First-principles data

| compound | space group | case | functional | remark | result | expt. |
|---|---|---|---|---|---|---|
| In4Al4N5P3 | Pm, no. 6 | - | PET-OMat-S (machine-learned potential) | - | E_form -0.39 eV per atom | - |
| CaPbHf2O6 | Amm2, no. 38 | - | HSE06@PBE | - | calculated minimum direct energy gap 4.549 eV | - |
| Zr2VTiSe8 | - | sheet | GGA-PBE | - | spin polarization near the Fermi level 64.86 %; maximum spin magnetic moment on a single atom 1.089 μB | - |
| BaSrTiSnO6 | F-43m | - | GGA-PBEsol | - | average volume per atom 13.0 Å³ per atom | - |
| CaPbZr2O6 | P4/mmm, no. 123 | - | MACE-MPA-0 (machine-learned potential) | - | average volume per atom 14.6 Å³ per atom | - |
| Bi2RuCoO6 | P4/mmm, no. 123 | - | r²SCAN | - | electronic density of states near the Fermi level (within about 0.2 eV) 0.475 states/eV per atom; spin polarization near the Fermi level -71.24 %; maximum spin magnetic moment on a single atom 2.385 μB | - |
| NiAgIr2 | P4mm, no. 99 | - | r²SCAN | - | E_form 0.18 eV per atom | - |
| K2NiF4-type Sr2SnO4 | I4/mmm, no. 139 | - | GGA-PBE | - | average volume per atom 15.3 Å³ per atom | - |
| γ-VH2 | - | - | CHGNet 0.3.0 (machine-learned potential) | without LO-TO splitting | highest optical phonon frequency at Γ 944 cm⁻¹ | - |
| SrTiO3 | Amm2, no. 38 | on the lattice of BaTiO3 | GGA-PBE | - | electron band mass 0.93 m_0 | SrTiO3 (phase not stated): electron mass = 5.1 m_e (7.5e+19 carriers per cm³, 4.2 K, density-of-states, all ellipsoids, n-type hydrogen-reduced, magnetic susceptibility) |
| SrMg2As2 | P-3m1, no. 164 | - | HSE06@PBE | - | calculated minimum direct energy gap 2.287 eV | - |
| AgLaNCl | R3m, no. 160 | +3% biaxial strain in the (0001) plane | WC | - | strain energy 14.46 meV atom⁻¹; average in-plane normal stress (+ tensile, − compressive) 3.869 GPa | - |
| RuIrCu6Al8 | Cmmm, no. 65 | - | GGA-PBE | - | maximum distance from Cu to its first-shell neighbors 3.111 Å | - |
| Pt2GeSi | Pmc21 | +2% biaxial strain in the (001) plane, other dimensions held | GGA-PBEsol | - | electronic density of states near the Fermi level (within about 0.2 eV) 0.251 states/eV per atom; strain energy 13.97 meV atom⁻¹; average in-plane normal stress (+ tensile, − compressive) 6.987 GPa | - |
| Sr2TiBiO6 | P4/mmm | - | GGA-PBE | - | average volume per atom 14.5 Å³ per atom | - |
| PbP | C2/m, no. 12 | - | PET-MAD-S 1.6 (machine-learned potential) | doubtful: it includes the strain energy of another functional's geometry | E_form 0.10 eV per atom | - |